r2SCAN ΔSCF on r2SCAN+rVV10 geometries predicts that a surface W atom (bonded to 10 W, and to 2 C of the adsorbate; 0.1 Å above the adsorbate-free surface's top heavy atom) beside intact adsorbed 1,3-dimethylimidazol-2-ylidene on bare W(110) (coverage 0.88 per nm²) (remark: its lab check passed, but had no case like this) has a core-level W 4f7/2 binding energy (from the Fermi level, calibrated to one measured line) of 31.28 eV, a core-level W 4f7/2 binding-energy shift (relative to the substrate's own line) of -0.11 eV, an initial-state part of the W 4f7/2 shift (relative to the substrate's own line) of 0.01 eV and a final-state (screening) part of the W 4f7/2 shift (relative to the substrate's own line) of -0.12 eV.
PBEsol ΔSCF on r2SCAN geometries predicts that a W atom (bonded to 2 O at 2.14 to 2.41 Å, 1 Al at 2.62 Å and 7 W at 2.63 to 3.18 Å; in the electrode's outer plane) in a stack of sandwich of non-crystalline Al₂O₃ between tungsten (110) slabs enriched in oxygen by 6.2 atoms per nm² (remark: atoms' shifts narrowly missed their lab check; one small model of the interface; the stack has a lower, rebuilt form) has a core-level W 4f7/2 binding energy (from the Fermi level, calibrated to one measured line) of 31.28 eV, a core-level W 4f binding-energy shift (relative to the mean line inside the electrode) of 0.12 eV, an initial-state part of the W 4f shift (relative to the mean line inside the electrode) of 0.24 eV and a final-state (screening) part of the W 4f shift (relative to the mean line inside the electrode) of -0.12 eV.
LAK ΔSCF on r2SCAN geometries gives a W atom (bonded to 2 O at 2.18 to 2.35 Å and 7 W at 2.59 to 3.15 Å; 2.7 Å from the defect's centre; in the electrode's outer plane) at a W vacancy (in the electrode's outer plane) in a stack of W(110)/m-HfO₂(010)/W(110) MIM structure with 5.6 added oxygen atoms per nm² (remark: atoms' shifts narrowly missed their lab check; one small model of the interface) a core-level W 4f7/2 binding energy (from the Fermi level, calibrated to one measured line) of 31.42 eV and a core-level W 4f binding-energy shift (relative to the mean line inside the electrode without the defect) of 0.26 eV.
LAK ΔSCF on r2SCAN geometries gives a W atom (bonded to 1 O at 2.16 Å and 10 W at 2.73 to 3.28 Å; bonded to the added O; 3.1 Å into the electrode from the electrode's outer plane that the polarization points towards) at interstitial O (3.0 Å into the electrode from the electrode's outer plane that the polarization points towards) in a stack of orthorhombic-phase Hf₀.₅Zr₀.₅O₂ layer contacted on both sides by W(001), with oxygen added at 6.0 atoms nm⁻² (remark: atoms' shifts narrowly missed their lab check; one small model of the interface; the stack has a lower, rebuilt form) a core-level W 4f7/2 binding energy (from the Fermi level, calibrated to one measured line) of 31.44 eV and a core-level W 4f binding-energy shift (relative to the mean line inside the electrode without the defect) of 0.40 eV.